AlGaP2 [P2/m], (001) facet, 6.5 Å thick film; r2SCAN meta-GGA; electron affinity: 3.13 eV